compound, space group, system, method, remark, result
Pt2AlGe, Pmc21, -, PET-OMAD-S (machine-learned potential), -, Debye temperature (elastic) 276.0 K
CuRh₂Zr, No. 123, -, vdW-DF3-opt1, -, heat of formation -0.6 eV/atom
Cs2VI3F, Immm, +2% uniaxial strain along [010], hybrid DFT (HSE06), -, distance from V to its farthest first-shell neighbor 2.142 angstrom; strain averaged over the two transverse directions -0.382 %
In₈P₇As, No. 156, -, DFT (LDA), doubtful: the gap is so narrow that the bands may be crossed or inverted, theoretical band gap 0.1 eV
Au₂CuY, No. 139, with the lattice vectors of YPtAu₂, r2SCAN+SOC, -, electronic DOS in a window of about ±0.2 eV centered on the Fermi energy 0.480 states/eV per atom; average Fermi velocity 4.734 10⁵ m/s
Al₂CO, No. 122, "ε_[100] = -1%, uniaxial", DFT (r2SCAN), -, atomic volume 11 Å³ per atom
PtMoNbTi, No. 216, -, hybrid DFT (HSE06), -, "C44 84.86 GPa; ν_VRH 0.323; speed of sound (longitudinal, polycrystalline) 5.550 km/s; shear sound speed (polycrystalline) 2.837 km/s; Debye temperature (elastic) 376.6 K"
CaSrO₂, No. 166, "-4.5% biaxial strain in (11-20), no Poisson relaxation", rigid-ion Morse (force field), -, strain-induced change in total energy 50.06 meV atom⁻¹; average in-plane stress (tensile positive) -13.23 GPa
CdMgSi₂S₆, No. 146, -, MACE-MPA-0 (machine-learned potential), -, heat of formation -0.6 eV/atom
Al₂Cu₂Te₃Se, No. 5, -, DFT-PBEsol, -, bulk modulus K 61 GPa
Ag₂SiS₃, No. 15, -, PET-OMat-S (machine-learned potential), -, lowest optical phonon frequency at Γ (imaginary shown as negative) 23.90 cm-1
Mg₄CsP₂As, No. 123, -, DFT-PBEsol, -, Debye temperature (elastic) 284.1 K
BiIr₂Zr₂Sb, No. 115, -, optB88-vdW, -, heat of formation -0.7 eV/atom
NiFe₂Mo, No. 123, P = 2.5 GPa, DFT (r2SCAN), doubtful, cell length a 3.585 angstrom; c 3.675 angstrom; crystal density 9.363 g/cm3; mean distance to the closest neighbouring atom 2.535 angstrom; average distance from the Mo site to its 12 nearest neighbors 2.556 angstrom
Ba₄N₂HI, No. 166, "ε_[0001] = +1.5%, uniaxial", AM05, -, strain-induced change in total energy 1.037 meV atom⁻¹; uniaxial stress σ (positive in tension) 0.807 GPa
W₄GeSi₇, No. 25, -, DFT (r2SCAN), -, intrinsic resistivity at 300 K 12 μΩ cm
NbAu3, P4/mmm, -, PET-MAD-S 1.6 (machine-learned potential), -, bulk modulus K 136 GPa
LaHAt2, P63/mmc, -, HSE06+D3, without LO-TO splitting, maximum zone-center phonon frequency (no LO-TO splitting) 840 cm-1
Ni₄Mn₃Co, No. 123, "ε_[110] = +0.8%, uniaxial", MEAM (force field), not the ground state, strain-induced change in total energy 0.304 meV atom⁻¹; uniaxial stress σ (positive in tension) 1.051 GPa
CaSr₂SbBr₃, No. 123, -, PBEsol+D3, -, heat of formation -2.0 eV/atom
Ag₃Mg, No. 194, -, PBEsol+SOC, -, electronic DOS in a window of about ±0.2 eV centered on the Fermi energy 0.269 states/eV per atom
ZnCaAsF, No. 129, -, DFT (r2SCAN), -, crystal density 4.781 g/cm3; mean distance to the closest neighbouring atom 2.447 angstrom; cell length a 3.972 angstrom; c 8.777 angstrom; average distance from the Ca site to its 4 nearest neighbors 2.353 angstrom
Sr2AgP, R-3m, -, hybrid DFT (HSE06), -, theoretical band gap 1.0 eV
Pt₄Mo, No. 87, +1% biaxial strain parallel to (001), PET-OMat-S (machine-learned potential), -, lowest optical phonon frequency at Γ (imaginary shown as negative) 104.5 cm-1
MgCo2Al3, P4/mmm, -, DFT-PBEsol, -, "ρλ perpendicular to the c-axis 13.01 10⁻¹⁶ Ω m²; bulk resistivity × MFP, c direction 9.014 10⁻¹⁶ Ω m²; ν_VRH 0.347"
β1-Ni₃Si, -, applied [110]–[001] shear of +2.25%, DFT-PBEsol, -, lowest optical phonon frequency at Γ (imaginary shown as negative) 203.8 cm-1
ScKO₂, No. 194, -, DFT-PBEsol, -, static relative permittivity 16
Sn3Ge5, Amm2, -, PET-OMat-S (machine-learned potential), -, atomic volume 29 Å³ per atom
NbLuS₄, No. 15, -, DFT (r2SCAN), -, hole eff. mass (directional harmonic avg.) 0.435 m0
AlAsSnSe, No. 156, -, HSE06+D3, without LO-TO splitting, maximum zone-center phonon frequency (no LO-TO splitting) 374 cm-1
BiAuRb₂, No. 63, -, hybrid DFT (HSE06), -, heat of formation -0.5 eV/atom
Ni₂BaP₂, No. 139, -, hybrid DFT (HSE06), doubtful: it relaxed to a cell whose proportions differ from the given one's by over 8%; without LO-TO splitting, maximum zone-center phonon frequency (no LO-TO splitting) 338 cm-1